DFT results

- ZnTe (space group F-43m), Al on Zn's site next to interstitial H, charge 0, C3v symmetry, local vibrational mode: the 3rd highest of 3, 2-fold degenerate: HSE06 at r²SCAN's lattice harmonic wavenumber (64-site cell, one k-point) 320 cm-1
- alpha-GaN, nearest-neighbor Li_{Ga}–Sc_{Ga} pair, charge -2, Cs symmetry, local vibrational mode: the highest of 9, mostly of atoms other than the defect's Li: RPBE at r²SCAN's lattice (remark: may lie within the host's longitudinal optical band) harmonic wavenumber 745 cm-1